With r²SCAN+U+rVV10, we obtain for chromic iodide (CrI3) in C2/m a hole effective mass at 3° from [101] of 0.84 m_0, an effective mass of holes in the b direction of 1.4 m_0 and a hole effective mass at 4° from [10−1] of 4.4 m_0.
With DFT (r2SCAN), we obtain for the potassium sodium thorium fluoride K2NaThF8 in Pmmm a hole effective mass along [001] of 6.5 m_0, an a-axis hole mass m_h,a of 6.6 m_0 and an effective mass of holes in the b direction of 30 m_0.
Calculations on Ac(CN2)F in Cmcm with DFT (r2SCAN) yield an effective mass of holes in the b direction of 0.61 m_0, a hole effective mass along [001] of 0.79 m_0 and an a-axis hole mass m_h,a of 2.6 m_0.
Calculations on the rubidium beryllium vanadium fluoride RbBe2VF8 in R-3 with r²SCAN+U yield a m* of holes parallel to the (001) plane of 30 m_0.
Calculations on alpha-lead(II) orthovanadate with DFT (r2SCAN) yield a hole eff. mass (5° from bc-plane normal) of 1.0 m_0, a hole effective mass at 5° from the c axis of 1.6 m_0 and an effective mass of holes in the b direction of 2.5 m_0.
Calculations on the lithium magnesium beryllium hydride LiMgBeH5 in C2/c with DFT (r2SCAN) yield a m_h* (14° from a) of 0.73 m_0, a hole eff. mass (14° from ab-plane normal) of 1.8 m_0 and an effective mass of holes in the b direction of 1.8 m_0.
With DFT (r2SCAN), we obtain for Ca2CuNSe in P4/mmm a m* of holes parallel to the (001) plane of 1.5 m_0 and a hole effective mass along [001] of 0.57 m_0.
Calculations on the mercury palladium bromide HgPdBr6 in C2/m with r²SCAN+rVV10 yield a hole effective mass at 3° from [101] of 0.77 m_0, a hole effective mass at 4° from [10−1] of 3.4 m_0 and an effective mass of holes in the b direction of 7.0 m_0.
With DFT (r2SCAN), we obtain for the rubidium rhodium oxide Rb4RhO5 in I4 a m* of holes parallel to the (001) plane of 47 m_0.
Calculations on NaZnAsS3 in P2_1/m with r²SCAN+rVV10 yield an effective mass of holes in the b direction of 0.48 m_0, a hole eff. mass (6° from ab-plane normal) of 1.5 m_0 and a m_h* (6° from a) of 10 m_0.
With DFT (r2SCAN), we obtain for calcium indium sulfide (CaIn2S4) in P4_122 a m* of holes parallel to the (001) plane of 1.7 m_0 and a hole effective mass along [001] of 2.1 m_0.
Calculations on CdUBr6 in C2/m with r²SCAN+rVV10 yield a hole effective mass along [001] of 4.5 m_0, an effective mass of holes in the b direction of 25 m_0 and an a-axis hole mass m_h,a of 43 m_0.
With r²SCAN+U, we obtain for the calcium vanadium oxide CaV2O4 in C222_1 a hole effective mass along [001] of 2.7 m_0, an effective mass of holes in the b direction of 12 m_0 and an a-axis hole mass m_h,a of 31 m_0.
With r²SCAN+U, we obtain for Ni2MnGeO6 in R3 a m* of holes parallel to the (001) plane of 3.4 m_0 and a hole effective mass along [001] of 2.6 m_0.
With DFT (r2SCAN), we obtain for the potassium lanthanum osmium oxide KLa2OsO6 in P2_1/c an effective mass of holes in the b direction of 7.4 m_0 and a hole effective mass along [001] of 11 m_0.
With r²SCAN+rVV10, we obtain for C7H8Cl3N in P2_1/c an effective mass of holes in the b direction of 16 m_0, a hole eff. mass (8° from ab-plane normal) of 18 m_0 and a m_h* (8° from a) of 26 m_0.
Calculations on the rubidium zinc selenide Rb2Zn3Se4 in Ibam with r²SCAN+rVV10 yield an a-axis hole mass m_h,a of 1.6 m_0, a hole effective mass along [001] of 1.7 m_0 and an effective mass of holes in the b direction of 1.8 m_0.
Calculations on MgAlCrS4 in Imma with DFT (r2SCAN) yield an a-axis hole mass m_h,a of 0.55 m_0, a hole effective mass along [001] of 4.2 m_0 and an effective mass of holes in the b direction of 14 m_0.
With r²SCAN+rVV10, we obtain for the barium bismuth antimonide Ba3BiSb in P2_1/c a hole effective mass at 2° from the c axis of 1.2 m_0, an effective mass of holes in the b direction of 1.9 m_0 and a hole eff. mass (2° from bc-plane normal) of 7.2 m_0.
With r²SCAN+U, we obtain for TlMo3O8 in C2/m an a-axis hole mass m_h,a of 1.6 m_0 and an effective mass of holes in the b direction of 4.2 m_0.
Calculations on NbVRu2Sb2 in Pm with DFT (r2SCAN) yield a hole eff. mass (4° from ab-plane normal) of 0.70 m_0, a m_h* (4° from a) of 0.76 m_0 and an effective mass of holes in the b direction of 0.82 m_0.
Calculations on AgCuIn2Te2Se2 in C2 with r²SCAN+rVV10 yield a m_h* (2° from a) of 0.43 m_0, an effective mass of holes in the b direction of 0.71 m_0 and a hole eff. mass (2° from ab-plane normal) of 1.3 m_0.
Calculations on Rb2S2O3·H2O in C2/m with DFT (r2SCAN) yield an effective mass of holes in the b direction of 2.5 m_0, an a-axis hole mass m_h,a of 14 m_0 and a hole effective mass m_h* normal to the (001) plane of 22 m_0.
Calculations on KPdCr2O8 in P-3 with DFT (r2SCAN) yield a m* of holes parallel to the (001) plane of 2.1 m_0.
With r²SCAN+U, we obtain for the lithium nickel osmium oxide Li3Ni2OsO6 in C2/m a m_h* (3° from a) of 3.8 m_0, an effective mass of holes in the b direction of 9.8 m_0 and a hole eff. mass (3° from ab-plane normal) of 15 m_0.
With r²SCAN+rVV10, we obtain for W3Te4Se2 in P3m1 a m* of holes parallel to the (001) plane of 0.52 m_0.
With DFT (r2SCAN), we obtain for the cesium sodium gallium hydride CsNaGa2H8 in R-3 a m* of holes parallel to the (001) plane of 3.0 m_0 and a hole effective mass along [001] of 3.7 m_0.
With DFT (r2SCAN), we obtain for Cu2CoGeSe4 in I-42m a m* of holes parallel to the (001) plane of 0.73 m_0 and a hole effective mass along [001] of 4.2 m_0.
Calculations on the radium yttrium fluoride RaYF5 in C2/c with DFT (r2SCAN) yield a hole eff. mass (23° from bc-plane normal) of 4.8 m_0, a hole effective mass at 14° from [10−1] of 17 m_0 and an effective mass of holes in the b direction of 23 m_0.
Calculations on Rb2SeBr4Cl2 in I4/mmm with r²SCAN+rVV10 yield a m* of holes parallel to the (001) plane of 0.83 m_0.
With r²SCAN+rVV10, we obtain for Fr2O in R-3m a m* of holes parallel to the (001) plane of 3.1 m_0 and a hole effective mass along [001] of 1.9 m_0.
Calculations on C26H32N4O8Zn in P-1 with r²SCAN+rVV10 yield an effective mass of holes in the b direction of 7.3 m_0.